Task: estimate the HSE06@PBE result for ordered Sn0.75Si0.25O2 [#47].
Answer: theoretical smallest direct gap 2.955 eV